formula & space group & case & functional & remark & result & experiment \\
\hline
CaBiZnO₂(PO₄) & Pnma, orthorhombic & - & r²SCAN & - & atomic volume 13.4 A^3/atom & - \\
Rb₅LaBi₄Te₁₀ & C2/m, monoclinic & - & HSE & - & calculated band gap including spin-orbit coupling 1.20 eV & - \\
CsCuMoTe₄ & I-4, tetragonal & neutral copper vacancy defect, under copper-rich conditions & r2SCAN+rVV10 & - & formation energy 1.22 eV & - \\
IrSbSi₂₂O₄₈ & C2/m, monoclinic & - & r2SCAN0 & - & calculated bandgap 5.45 eV & - \\
MgHfSe₃ & R-3, rhombohedral & - & r²SCAN & - & atomic volume 24.0 A^3/atom & - \\
Be₁₀Ge₃Te₁₆ & P-43n, cubic & - & r2SCAN+rVV10 & - & ρ 5.29 g/cm³; energy relative to competing phases 20 meV atom⁻¹; cohesive energy of the solid 3.45 eV/atom & - \\
Ni₄In₂N & I4₁/amd, tetragonal & - & r²SCAN & - & ρ 9.09 g/cm³; energy relative to competing phases 70 meV atom⁻¹; cohesive energy of the solid 4.12 eV/atom; DOS(EF) 0.32 per eV per atom & - \\
RbLi₁₁TaSb₃S₁₆ & P-1, triclinic & - & r2SCAN+rVV10 & - & ρ 2.75 g/cm³; energy relative to competing phases 29 meV atom⁻¹; cohesive energy of the solid 3.71 eV/atom & - \\
SrLaAlO4 & I4mm & - & r²SCAN & - & ρ 5.94 g/cm³; energy relative to competing phases 5 meV atom⁻¹; cohesive energy of the solid 6.40 eV/atom & SrLaAlO4 (tetragonal, I4/mmm): density 5.93 g/cm³ \\
Ni10Ir5OsTe32 & C2/m & - & r²SCAN & - & formation energy -0.24 eV/atom & - \\
CsSc₄Ir₂Sn₂ & P4/mmm, tetragonal & - & r²SCAN & - & formation energy -0.63 eV/atom & - \\
Hf₂Zn₂N & P-3m1, trigonal & - & r²SCAN & - & ρ 10.76 g/cm³; energy relative to competing phases 107 meV atom⁻¹; cohesive energy of the solid 4.93 eV/atom; DOS(EF) 0.23 per eV per atom & - \\
CaY5RuIr3Ge2Si4 & Cm & (100) surface & r²SCAN & - & specific surface energy 1.07 J/m2 & - \\
Dy₃Os₄Zn₅Al₇ & P6₃/mmc, hexagonal & - & r²SCAN & 4f moments left out & total magnetic moment per atom 0.00 μ_B/atom & - \\
zinc-blende AlP & - & (1 1 0)-oriented surface & r²SCAN & - & specific surface energy 1.04 J/m2 & - \\
PdNb₇S₁₆ & Pmma, orthorhombic & - & HSE & - & calculated bandgap 0.00 eV & - \\
Ta₁₁Pd₂₀Hg₈ & Pmmn, orthorhombic & - & r2SCAN+rVV10 & - & atomic volume 17.2 A^3/atom & - \\
α-RhBi₂ & - & - & r2SCAN+rVV10 & - & formation energy -0.23 eV/atom & - \\
Ca7BeNb8F48 & R3m & - & r²SCAN & - & formation energy -3.56 eV/atom & - \\
PbCu₄Au₃O₁₂ & Cmmm, orthorhombic & - & r²SCAN & - & modulus of elasticity in shear 58 GPa; elastic modulus 156 GPa & - \\
LiNi₈Ga₃O₁₆ & Pm, monoclinic & - & r²SCAN & - & compression modulus 202 GPa & - \\
Ag₁₁Be₂Al₁₁Te₂₄ & C2, monoclinic & - & HSEsol & - & total magnetic moment per atom 0.00 μ_B/atom & - \\
AcPbGe & Cmcm, orthorhombic & - & r²SCAN & - & ρ 9.03 g/cm³; energy relative to competing phases 42 meV atom⁻¹; cohesive energy of the solid 4.05 eV/atom; DOS(EF) 0.43 per eV per atom & - \\
TiVB3 & Cmcm & (010) surface & r²SCAN & - & specific surface energy 2.75 J/m2 & - \\
MoTe2O7 & P21/c & - & HSE & - & calculated bandgap 4.03 eV & - \\
TiO₃H₄F₂ & P-1, triclinic & - & G0W0 from r2SCAN & - & calculated Eg (G0W0) 4.93 eV & - \\
Cs2TeCl2F4 & C2/c & - & r²SCAN & - & formation energy -2.27 eV/atom & - \\
LiCd₃InS₅ & Pm, monoclinic & - & r2SCAN+rVV10 & - & compression modulus 40 GPa & - \\
K₂Ca₃Pt₉P₇ & P-6, hexagonal & - & r2SCAN+rVV10 & - & formation energy -0.75 eV/atom & - \\
Cs₁₇Pr₁₈AuS₃₆ & Amm2, orthorhombic & - & HSEsol & - & formation energy -1.98 eV/atom & - \\
Ag₂MgSiSe₃S & Cm, monoclinic & - & r2SCAN+rVV10 & - & total magnetic moment per atom 0.00 μ_B/atom & - \\
BaCuInS₃ & Pmn2₁, orthorhombic & - & r2SCAN+rVV10 & - & ρ 4.69 g/cm³; energy relative to competing phases 89 meV atom⁻¹; cohesive energy of the solid 4.21 eV/atom & - \\